Simulation summary

compound & symmetry & functional & absorption cross section per unit volume of a small sphere in water from 400 to 700 nm [μm²/μm³] & absorption cross section per unit volume of a small sphere in water from 700 to 1350 nm [μm²/μm³] \\
\hline
Ti3Ni4Al & P4/mmm, No. 123 & DFT (r2SCAN) & 11 & 8.5 \\
BaCu2 & P6/mmm, No. 191 & DFT (r2SCAN) & 22 & 7.6 \\
Li6Sr3Pb5 & Immm, No. 71 & DFT (r2SCAN) & 16 & 7.6 \\
La6Ge2PSe3 & C2/m, No. 12 & r²SCAN+rVV10 & 13 & 7.5 \\
AcRhSbO & P4/nmm, No. 129 & DFT (r2SCAN) & 15 & 8.2 \\
MgHf3Ru2 & P4/mmm & DFT (r2SCAN) & 14 & 3.2 \\
Zr2RuAu & P4/mmm & DFT (r2SCAN) & 16 & 5.2 \\
ZrRh2 & P6_3/mmc, No. 194 & DFT (r2SCAN) & 9.0 & 3.5 \\
RhBi3Te & P2_1/m, No. 11 & r²SCAN+rVV10 & 11 & 4.3 \\
CaPdAsO6 & P312, No. 149 & DFT (r2SCAN) & 3.7 & 8.3 \\
Mg4Ag3 & R-3 & DFT (r2SCAN) & 11 & 3.9 \\
MnCuAuGa & F-43m, No. 216 & DFT (r2SCAN) & 20 & 5.4 \\